1. niobium disilicide (NbSi2) (space group P6222, #180), freestanding 2.2-nm-thick (0001)-oriented thin film, thickness of 10 atomic planes: r²SCAN (remark: this method missed its lab check on elements' work functions) electron work function 4.04 eV
2. Cp adlayer on Al-terminated Ni2Al3(10-11), supercell area of 1.93 nm²: rev-vdW-DF2 work function Φ at 3.6 nm⁻² 4.12 eV, Bader net charge per adsorbed species (mean) at 3.6/nm² -1.25 e, work function Φ at 4.1 nm⁻² 4.22 eV, Bader net charge per adsorbed species (mean) at 4.1/nm² -1.03 e, work function Φ at 5.2 nm⁻² 4.09 eV, Bader net charge per adsorbed species (mean) at 5.2/nm² -0.97 e
3. TiSi2 (space group Fddd), free-standing 0.62 nm thick (010) film, with a the shortest axis and c the longest, 9 atomic layers, both faces Si-terminated and cut 0.72 Å above the next Ti layer, with 4.9 O atoms/nm² adsorbed in an ordered layer on the top face: r²SCAN (remark: this method missed its lab check on elements' work functions) WF (avg. of top and bottom faces) 4.87 eV
4. AuAl2 (space group Fm-3m), free-standing 0.42 nm thick (110) film, 2 atomic layers: PBEsol on rescaled r2SCAN geometries (remark: this method missed its lab check on elements' work functions) electron work function 4.50 eV
5. F/Ag(100) with 9.0 F atoms nm⁻² adsorbed on the originally clean surface, 1.33 nm² supercell: r2SCAN+rVV10 (remark: this method missed its lab check on level shifts) E_vac − EF 6.97 eV, shift in work function (ΔΦ) caused by the surface modification 2.69 eV
6. I/W(110) with 4.7 I atoms nm⁻² adsorbed on the originally clean surface, 0.85 nm² supercell: r2SCAN+rVV10 (remark: this method missed its lab check on level shifts) E_vac − EF 4.04 eV, shift in work function (ΔΦ) caused by the surface modification -0.89 eV
7. AlSc (space group Pm-3m, #221), freestanding 2.87-nm-thick (100)-oriented thin film, 17 atomic planes, top and bottom surfaces terminated by aluminum: r²SCAN (remark: this method missed its lab check on elements' work functions) electron work function 3.84 eV
8. Cl/Co(0001) with 19.0 Cl atoms nm⁻² adsorbed on the originally clean surface, 0.63 nm² supercell: rev-vdW-DF2//r2SCAN+rVV10 (remark: a lower structure may exist; a rebuilt layer, which a real surface needn't reach; r2SCAN+rVV10 missed its lab check on level shifts) E_vac − EF 6.08 eV, shift in work function (ΔΦ) caused by the surface modification 0.85 eV